Calculated properties

crystal	symmetry	system	theory	remark	result
rhombohedral BiClNb	R3m	-	PBE+D3(BJ)	-	mean Fermi velocity 4.651 10⁵ m/s
trigonal AgInOSe	P3m1	-	DFT (LDA)	doubtful	mean Fermi velocity 2.722 10⁵ m/s
tetragonal ordered In$_{0.5}$Ga$_{0.5}$Se	P4/mmm	-	PW91	doubtful	mean Fermi velocity 7.586 10⁵ m/s
tetragonal ordered Ga$_{0.75}$Al$_{0.25}$	P4/mmm	-	DFT-PBE	doubtful	mean Fermi velocity 11.62 10⁵ m/s
hexagonal AlNi	P6$_3$/mmc	-	DFT (LDA)	doubtful	mean Fermi velocity 6.006 10⁵ m/s
cubic Al	Fm$\bar{3}$m	-	DFT (LDA)	doubtful	mean Fermi velocity 15.02 10⁵ m/s
CeMg	Pm-3m	+0.8% uniaxial strain along [001]	DFT-PBEsol	-	mean Fermi velocity 0.919 10⁵ m/s; energy relative to the unstrained cell 0.107 meV/atom; uniaxial stress, positive in tension 0.130 GPa
tetragonal Mg$_2$PdZn	P4/mmm	uniaxial strain ε = -0.5% along [001]	DFT-PBE	doubtful	mean Fermi velocity 9.707 10⁵ m/s